## monoclinic In4NP2As (#8)
HSE results
E_f: -0.13 eV/atom

## monoclinic SrNbP2O8 (#12)
GGA-PBEsol results
lowest zone-center optical phonon frequency (negative if imaginary): 25.16 1/cm

## monoclinic AuTlI2Br2 (#15)
rVV10 results
bulk modulus: 18 GPa

## EuPtSn2Si (I4mm)
LDA (VWN) results
average DOS within approximately ±0.2 eV of the Fermi level: 0.602 states/eV per atom
spin polarisation in the vicinity of the Fermi level: 52.96 %
largest on-site spin moment: 6.734 μ_B

## Cu3PS4 (Pmn21), -1.5% biaxial strain in the (010) plane
LDA results
E_strain: 3.833 meV/atom
average in-plane stress (σxx + σyy)/2 (tensile > 0): -2.511 GPa

## rhombohedral Pd2CuSn4 (#166), strained +3.6% in shear between [0001] and [1-100]
HSEsol results
average DOS within approximately ±0.2 eV of the Fermi level: 0.283 states/eV per atom
E_strain: 4.056 meV/atom
shear stress: 1.696 GPa

## orthorhombic NiPSe (#31)
r2SCAN+rVV10 results
V/N: 15.7 Å³ per atom

## orthorhombic B2NP (#31), strained +3.6% in shear between [100] and [010]
PET-MAD-S 1.6+D3(BJ) (machine-learned potential) results
E_strain: 6.972 meV/atom
shear stress: 7.223 GPa

## monoclinic BaCaS4 (#13)
GGA-PBEsol results
mean clamped-ion dielectric constant: 6.045
orientationally averaged refractive index in the long-wavelength limit: 2.459

## tetragonal BeCdGeTe4 (#82)
r²SCAN results
E_f: -0.30 eV/atom

## rhombohedral KScC2O6 (#148)
r²SCAN results
electron band mass: 1.23 m0

## trigonal GaAl5 (#164)
LDA results
V/N: 16.0 Å³ per atom

## In2Ga3As2Sb3 (R3m), +0.5% biaxial strain in the (10-10) plane
GGA-PBEsol results
E_strain: 0.366 meV/atom
average in-plane stress (σxx + σyy)/2 (tensile > 0): 0.457 GPa

## rhombohedral NaGeP (#160)
r²SCAN results
a-axis lattice constant: 3.636 Å
length of lattice vector c: 17.01 Å
density: 3.238 g/cm^3
⟨dNN⟩: 2.603 Å

## NbGeAs (I4mm)
RPA@r2SCAN results
E_f: -0.39 eV/atom

## Sn2Si3C4Ge (R3m), at 4.5 GPa
PET-OMAD-S (machine-learned potential) results
lowest zone-center optical phonon frequency (negative if imaginary): 64.38 1/cm

## cubic MgRhAgGa (#216)
PET-OMAD-S (machine-learned potential) results
bulk modulus: 122 GPa

## hexagonal Co9NiIr2 (#189)
LDA results
magnetization M: 1.19 μ_B/atom

## cubic Fr2TlInCl6 (#225)
r²SCAN results
static εr: 11.7

## rhombohedral Pb3MgS2Se2 (#160)
r²SCAN results
V/N: 25.8 Å³ per atom

## rhombohedral Zr2Cu3In2 (#166)
GGA-PBEsol results
remark: without LO-TO splitting
ω_max(Γ): 205 1/cm

## monoclinic Ca6Se3O2 (#12), +1% biaxial strain parallel to (001)
PET-MAD-S 1.6 (machine-learned potential) results
V/N: 23.0 Å³ per atom

## Mg3Pd6Ag2Au (C2/m)
r²SCAN results
mean nearest-neighbour (NN) distance of silver for a coordination number of 12: 2.825 Å
mean nearest-neighbour (NN) distance of gold for a coordination number of 12: 2.822 Å

## monoclinic Li3AgSi2O6 (#4), keeping the Li3AgGe2O6 lattice
r²SCAN results
⟨dNN⟩: 1.765 Å
mean bond length between the Si site and its 4 nearest neighbours: 1.643 Å

## monoclinic Ca6S5 (#12)
GGA-PBEsol results
bulk modulus: 52 GPa

## cubic HfAuZn2 (#216)
GGA-PBEsol results
remark: without LO-TO splitting
ω_max(Γ): 165 1/cm

## ScAgS2 (P-421m)
HSE12s results
elastic stiffness coefficient c33: 120.0 GPa
elastic stiffness coefficient c44: 38.68 GPa
highest Γ-point phonon frequency of the simulation cell: 317.1 1/cm
ν_VRH: 0.295
longitudinal sound speed in the polycrystalline material: 5.112 km/s
polycrystalline shear wave velocity: 2.754 km/s

## kesterite CuAgZnSnS4
GGA-PBEsol results
highest Γ-point phonon frequency of the simulation cell: 325.4 1/cm
energy of mixing ΔE_mix (reference states: Cu2ZnSnS4 and Ag2ZnSnS4, both in space group I-4): 8.018 meV/atom

## trigonal MgIn2SnO6 (#164)
PET-OMat-S+D3(BJ) (machine-learned potential) results
V/N: 13.2 Å³ per atom

## CsRbAuP (P21/m)
r²SCAN results
hole eff. mass (directional harmonic avg.): 1.133 m0

## trigonal W2MoGeC4 (#156), ε_biax = +1% in the (11-20) plane, all other strains zero
r²SCAN results
lowest zone-center optical phonon frequency (negative if imaginary): 59.27 1/cm

## Fr2MnI2Cl4 (I4/mmm)
PBEsol+U results
remark: doubtful: it includes the strain energy of another functional's geometry
energy of mixing ΔE_mix (reference states: Fr2MnCl6 and Fr2MnI6, both in space group Fm-3m): -5.794 meV/atom